Calculated properties

PBEsol gives the band of the antisymmetric deformation of CH3 bonded to Al (4 modes per cell) at the reacting site after the step O-SiMe3* + AlMe3 → O-AlMe2* + SiMe4 (earlier: SiMe3(NMe2) binds at O-H and loses NMe2 as HNMe2) on (101)-oriented alpha-cristobalite SiO2 with 4.9 Q3 Si-OH surface sites per nm² (1.6 nm² supercell) (remark: such values missed their lab check in r2SCAN+rVV10; the product may have lower forms) a harmonic vibrational frequency (intensity-weighted average) of 1398 cm^-1.
ωB97X-D3(BJ) predicts that gaseous GaMe3(thf)⁺ (doublet, cation of: trimethyl(tetrahydrofuran)gallium) has a Ga partial atomic charge (Hirshfeld) of 0.54 e, a lowest Hirshfeld charge on a single methyl ligand of -0.07 e, a maximum Hirshfeld charge on a single methyl ligand of 0.21 e, a Hirshfeld fragment charge, THF of 0.39 e, a Ga Hirshfeld spin population of 0.12 and a minimum Hirshfeld spin population of an individual coordinated methyl group of 0.05.
r2SCAN gives the recoil ejection of TiO4 from the surface of initially bare TiN(100), then modified (added O: 8.4 per nm²) (kick along the outward normal to the group TiO4 as a whole with ligands that it shared with its neighbours, which has 1 Ti-N and 4 O-Ti bonds to the surface and whose Ti lies 0.25 Å below the highest atom, 0.71 nm² cell at 0 K) an initial length of the Ti–N bond to the surface of 1.92 Å, a mean length of its O-Ti bonds to the surface before the kick of 1.77 Å, a mean r(Ti-O) in the group before the kick of 1.94 Å, a total QTAIM charge of the group prior to recoil of -2.05 e, a Bader partial charge on the recoil titanium atom before it is kicked of 2.17 e and an average Bader charge on the bonded N neighbours prior to recoil of -1.44 e.
r2SCAN gives Ti migration by the vacancy mechanism in IrSi (Pnma) (on Ir's site, paired with a vacancy of Ir, axes b < a < c) (remark: not checked against measurements) an E_b(solute–vacancy), with E_b > 0 for attraction of 0.22 eV.
HSE06 gives Pb on Al's site in α-Al2O3 (R-3c) (in its lowest form at each charge) (remark: not checked against measurements) a lowest eigenvalue of the elastic dipole tensor in charge state +1, with the Fermi level at the VBM (positive for lattice expansion) of 19.0 eV, an intermediate principal value of the elastic dipole tensor (positive = expansive) for charge state +1, Fermi level at the VBM of 19.0 eV and a largest elastic dipole eigenvalue at charge +1, Fermi energy at the valence-band maximum (positive if the lattice expands) of 22.4 eV.
r2SCAN gives the complex formed by fluorine substituting for oxygen and magnesium substituting for gallium (F_O–Mg_Ga) in monoclinic gallium(III) oxide (charge 0, O position with CN 3 and d(O–Ga) = 1.84–1.94 Å, plus Ga position with CN 6 and d(Ga–O) = 1.94–2.07 Å) (remark: such values missed their lab check) an initial-state O 1s ΔBE referenced to the defect-free host (1 atom, distance to defect center 2.2 Å, algebraic minimum over 2 nonequivalent sites at that distance) of -0.63 eV, an initial-state chemical shift of the oxygen 1s binding energy, referenced to the perfect lattice, for the atom with the higher value of 2 distinct kinds lying 2.2 Å from the centre of the defect of -0.16 eV, an O 1s E_B(defective) − E_B(pristine) in the initial-state picture for an atom 2.3 Å from the defect centre of -0.47 eV, an O 1s E_B(defective) − E_B(pristine) in the initial-state picture for an atom 2.4 Å from the defect centre of -0.70 eV, an O 1s E_B(defective) − E_B(pristine) in the initial-state picture for an atom 3.0 Å from the defect centre of 0.23 eV and an O 1s BE shift vs. the defect-free crystal in the initial-state approximation (single atom 3.1 Å from the defect centre, 3rd highest in value of 3 environments at this distance) of -0.47 eV.
r2SCAN gives lithium substituting for ruthenium (Li_Ru) in Ru-Ti compound RuTi (Pm-3m) a Bader charge on Li of 0.81 e, an atomic magnetic moment of lithium of 0 Bohr magnetons, a relaxation volume of 0.4 Å3, a minimum Li-Ti distance of 2.65 Å and a minimum Li-Ru distance of 3.05 Å.
PBE0-D3(BJ)/SMD//B3LYP-D4 with no outer waters predicts that the aqueous conversion of [Co(C4H5NO4)(H2O)3] (octahedral, quartet, ligand bound by 1 amine N and 2 carboxyl O) to [Co(C4H5NO4)(H2O)4] (octahedral, quartet, ligand bound by 1 amine N and 1 carboxyl O) (balanced by liquid water; ligand, in any protonation state: L-aspartate) (remark: not checked against measurements) has a ΔG⦵ at 25 °C of 19.0 kJ/mol.
HSE06 gives the complex formed by calcium substituting for aluminum and germanium substituting for aluminum (Ca_Al–Ge_Al) in wurtzite aluminum nitride (charge -1, spin 1/2, about C1 symmetry, nucleus: Ca with 5 N at 2.19 to 2.96 Å, part of the defect, 3.28 Å from the atom with the most spin) (remark: this charge is never the stable one; the isotropic part lacks core polarization) a ⁴³Ca Fermi contact coupling of -0.04 MHz and an anisotropic ⁴³Ca hyperfine constant b (A∥ = a + 2b) of -0.12 MHz.
B3LYP-D4/C-PCM predicts that the first transition state in the aqueous cleavage of the Si-H bond of SiH(GeH3)(OH)-H (a cluster model of SiGe) by HF2⁻ (3 further explicit waters, etchant at 1 mol/L, associative path; at this point: Si-F forms) has a Si(central)–H(leaving) bond length of 1.482 Å, an imaginary frequency magnitude of 145 cm^-1, a Si···F distance for the bond being formed of 2.320 Å and a forming bond–leaving group bond angle of 79 °.
r2SCAN gives a Ga atom (bonded to 6 O at 1.92 to 2.04 Å) in non-crystalline In–Ga–Zn oxide with [In]:[Ga]:[Zn] = 1:4:1 (quenched sample no. 4, free of defects) (remark: such values missed their lab check; a learned potential made the glass) a ⁷¹Ga C_Q of 11.5 MHz and an asymmetry parameter η of the electric field gradient tensor of 0.37.
r2SCAN predicts that a freestanding 0.21-nm-thick (01-12)-oriented thin film of Pt-Al compound Pt2Al3 (P-3m1) (3-atomic-layer film with current flowing along [01-1-1] at 300 K) (remark: not checked against measurements) has a Sharvin conductance per width G_Sh/W at a Fermi-level offset of -0.2 eV of 0.503 G₀/nm, a Sharvin conductance per width G_Sh/W at a Fermi-level offset of -0.1 eV of 0.594 G₀/nm, a Sharvin conductance per width G_Sh/W at a Fermi-level offset of +0.1 eV of 1.01 G₀/nm and a Sharvin conductance per width G_Sh/W at a Fermi-level offset of +0.2 eV of 1.36 G₀/nm.
PBEsol on HSE06 geometries gives the manganese interstitial (Mn_i) in zinc-blende SiGe (an ordered alloy, charge +1, spin 2, about C3v symmetry, nucleus: Si with 4 Ge at 2.39 to 2.40 Å, 4.61 Å from the atom with the most spin, mean of 6 alike) a Voronoi spin population of the atom of 0.004 electrons.
LDA gives ZrO2 (polar orthorhombic, No. 29) doped with Ge and Ti on 6.25% and 6.25% of the cation sites respectively (zero external stress, single Zr28Ge2Ti2O64 SQS cell, concerted ferroelectric switching via tetragonal geometry) (remark: the same calculation in r2SCAN+rVV10 missed its lab check; the polar phase is strongly distorted; real films switch at far lower fields) an intrinsic coercive field from the maximum slope of the switching path, forward of 11.0 MV/cm and a backward intrinsic coercive field (maximum-slope estimate from the switching path) of 9.3 MV/cm.
r2SCAN+rVV10//rev-vdW-DF2 predicts that Rh(acac)(cod) adsorbed on Rh(111) precovered with 5.7 CO per nm² (1.57 nm² cell, acac: acetylacetonate, cod: 1,5-cyclooctadiene) (remark: the same calculation in rev-vdW-DF2 missed its lab check on clean surfaces; the slab's lower magnetic state isn't used) has an adsorption energy (negative values indicate binding) of -3.75 eV and a change in adsorbate binding energy from the clean surface (positive = weakened, negative = strengthened) of -0.37 eV.
PBEsol on rescaled r2SCAN geometries predicts that a single N atom inserted into amorphous Ru72B28 (one cell, deepest site, nearby atoms: Ru (1.95, 1.97, 1.98, 1.98, 2.49 Å), ZPE omitted) (remark: not checked against measurements; a learned potential made the glass) has an energy change per atom on dissolving from N2 gas into the most stable site of 0.07 eV.
ωB97M-V//r2SCAN+rVV10 gives the ligand transfer F* + Zn(C2H5)2 → C2H5* + ZnF(C2H5), which hands C2H5 to a top Al atom (originally bonded to 5 F) on alpha-AlF3 (01-12), 5-fold coordinated site (surface unit cell of 1.92 nm²) (remark: not checked against measurements) a reactant adsorption energy before reaction (negative means binding) of -1.32 eV, a reaction energy with products still adsorbed, relative to the separated reactants of -0.72 eV and an energy of reaction from isolated reactants to desorbed products, with the surface in its most stable structure found of 1.29 eV.
r2SCAN+rVV10 predicts that GaEt3 adsorbed on Si(110), with one H on each top Si atom (undissociated, 0.80 molecules/nm²) has a net Bader charge of the adsorbate of -0.03 e and a vacuum energy level shift on adsorption of 0.06 eV.
PBEsol ΔSCF on r2SCAN+rVV10 geometries gives a Si atom (in C5H16NSi, which has no bond to the surface; bonded to 3 C and N) of reacted SiMe3(NMe2) (turned into C5H16NSi (with H from the slab, with no bond to the surface)) on zinc-blende ZnS(110) at 1 ML H2S (one per top Zn), a third of it split into SH and H (adsorbed at a surface density of 0.82 × 10¹⁴ per cm²) (remark: its lab check passed, but had no case like this; the surface is metastable, as it has a lower form; other products may be lower) a Si 2p3/2 BE (vs. E_vac of the adsorbate-free surface, one-point calibration to experiment) of 107.06 eV.
r2SCAN+rVV10//rev-vdW-DF2 predicts that the reaction Al(CH3CH(CH2)CH3)2(iPr-amd)* → Al(CH3CH(CH2)CH3)(iPr-amd)* + CH3CH(CH2)CH3* on Al/Cu-terminated θ-CuAl2(101) (iPr-amd: N,N'-diisopropylacetamidinate) (remark: this method puts whole depositions too far uphill) has a reaction energy for separately adsorbed reactants and products of -0.92 eV.
ωB97X-D3(BJ) predicts that the product complex of the gas-phase silylation Ni(Me-amd)2 + SiH4 → Ni(Me-amd)(SiH3) + HMe-amd (singlet; HMe-amd: N,N'-dimethylacetamidine, Me-amd: N,N'-dimethylacetamidinate) has a r(H–N) for the bond made in the reaction of 1.01 Å and a MBO of the H–N bond that forms in the reaction of 0.94.
rev-vdW-DF2 with HSE06 band edges predicts that tellurium substituting for arsenic (Te_As) in gallium aluminum arsenide (Ga7AlAs8) (F-43m) (ordered alloy, 16e site, 4 Ga neighbours at a mean 2.46 Å, pure elements as reservoirs) (remark: not checked against measurements) has a formation energy with the Fermi level at midgap of 0.54 eV and a q minimizing the formation energy E_f(q) at E_F = E_g/2 above the VBM of 1 e.
ωB97M-V/SMD//B3LYP-D4 gives H3PO4-induced cleavage of the Sn-O bond in the Sn(OH)3-OGa(OH)2(H2O) cluster model of an In, Ga, Zn or Sn oxide (e.g. IGZO or ITO), in aqueous solution (3 additional explicit H₂O, etchant at 1 mol L⁻¹, path starting with binding of the new group at the metal center) (remark: this method missed its lab check; a lower path may exist; the metal has fewer neighbors than in many solids, so may react far more easily than its film; the metal may hold too few waters; ωB97M-V's barriers on metals are below measured ones; forms with a further bridge, which can be much lower, were left out) a ZPE correction to the activation free energy at 25 °C of 0.6 kJ/mol, a thermal enthalpy term ΔH‡_therm of the Gibbs energy of activation at 25 °C of -4.8 kJ/mol and a −TΔS‡ at 25 °C of 10.0 kJ/mol.
harmonic transition-state theory on r2SCAN+rVV10//rev-vdW-DF2 gives the reaction H2* → 2 H* on Cl-precovered (8.6 nm⁻²), Al-terminated Al3Ta(110) (1.4 nm² surface supercell) (remark: the same calculation in rev-vdW-DF2 missed its lab check on clean surfaces' barriers; the layer has a lower arrangement that the search missed; the surface itself rearranges; may include a further rebuilding of the surface; the saddle is mainly another motion than the bond's breaking) a log10 of the unblocked reaction probability per gas-surface encounter at 300 °C (no blocking by the layer) of -7.5.
ωB97M(2) with measured sublimation enthalpies and rev-vdW-DF2's formation energy of the solid gives the reaction Mo((CH3)3CN)2(N(CH3)2)2(g) + 2 SiCl4(g) + 2 H2(g) → MoSi2(s) + 2 CH3C(CH2)CH3(g) + 2 CH3NCH2(g) + N2(g) + 8 HCl(g) (remark: the same calculation in ωB97M-V missed its lab check) a reaction enthalpy at 298 K of 7.07 eV.
HSE06 on r2SCAN geometries predicts that an O atom (of a hydroxyl; neighbours Zn at 2.07 Å (which has 5 O), In at 2.25 Å (4 O), In at 2.27 Å (6 O); H at 0.984 Å; 0.98 Å from the defect) at an O vacancy holding two H (charge +2; as one H on metal and a hydroxyl; the missing O was bonded to 2 In and 2 Zn; nearest metals In at 1.9 Å, Zn at 2.1 Å, Zn at 2.2 Å, Ga at 3.1 Å and In at 3.2 Å) in non-crystalline In–Ga–Zn oxide with [In]:[Ga]:[Zn] = 1:1:4 (remark: such values missed their lab check; a learned potential made the glass) has a nuclear quadrupole coupling constant C_Q of ¹⁷O of -4.59 MHz and an asymmetry parameter η of the electric field gradient tensor of 0.65.
harmonic transition-state theory on r2SCAN+rVV10//rev-vdW-DF2 predicts that the H-transfer step SiH3OC(CH3)(CHC(CH3)(O))* → SiH2OC(CH3)(CHC(CH3)(O))* + H* on the Ni/Si-terminated NiSi(010) surface (axes b < a < c) (remark: the same calculation in rev-vdW-DF2 missed its lab check on barriers; a lower, chelated state may have been missed; the barrier may be too low, as DFT didn't follow the whole path) has a log10 k_f(200 °C) in s⁻¹ of 11.4, a log10 k_f(300 °C) in s⁻¹ of 11.7 and a log10 k_f(400 °C) in s⁻¹ of 11.9.
r2SCAN predicts that an O atom (of a hydroxyl; neighbours In at 2.21 Å (which has 6 O), In at 2.23 Å (5 O); H at 0.986 Å; 0.99 Å from the defect) at an O vacancy holding two H (charge +2; as one H on metal and a hydroxyl; the missing O was bonded to 4 In; nearest metals In at 1.9 Å, In at 2.0 Å, In at 2.4 Å, In at 2.6 Å and In at 3.3 Å) in indium zinc oxide (amorphous, 2 In per 1 Zn) (remark: such values missed their lab check; a learned potential made the glass; includes a lasting rearrangement of the glass) has a nuclear quadrupole coupling constant C_Q of ¹⁷O of 5.75 MHz and an asymmetry parameter η of the electric field gradient tensor of 0.72.
LAK on r2SCAN geometries gives an O atom (bonded to 1 In and 3 Zn; 2.73 Å from the defect) at an O vacancy (charge +2; the missing O was bonded to 4 Zn; nearest metals Zn at 2.5 Å, Zn at 2.6 Å, Zn at 2.6 Å, Zn at 2.9 Å and Zn at 3.0 Å) in non-crystalline In–Ga–Zn oxide with [In]:[Ga]:[Zn] = 5:1:6 (remark: such values missed their lab check; a learned potential made the glass; the sign means little, as η is near 1) a nuclear quadrupole coupling constant C_Q of ¹⁷O of -2.51 MHz.
RPBE-D3//r2SCAN+rVV10 gives CHF3 adsorbed on hydroxylated m-HfO2(001), 7.6 bridging OH nm⁻² (undissociated, 0.95 molecules/nm²) (remark: not checked against measurements) an E_ads (negative for stable adsorption) of -0.25 eV.
r2SCAN+rVV10 with HSE06 band edges predicts that cobalt substituting for hafnium (Co_Hf) in 1T-hafnium disulphide (remark: a lower state may be missing; this method missed its lab check) has a lowest thermodynamically stable charge state of -2 e.
PBE0-D3(BJ) on r2SCAN+rVV10 geometries predicts that one N2 molecule in CaMgSi2O6 with an amorphous structure (at one cell's bottleneck, in a ring of 2 Ca, 1 Mg, 3 Si and 6 O atoms, centred 1.46 Å from the nearest atom of the undisturbed glass, closest contact N to O 2.38 Å) (remark: not checked against measurements; a learned potential made the glass; bonds of the glass change; a lower path may be missing) has an E_TS − E_gas for permeation (TS: highest point of the easiest path through the glass, gas: free-gas reference state) of 3.02 eV and a migration barrier from the lowest-energy site to the highest saddle point on the most favorable path through the glass of 2.39 eV.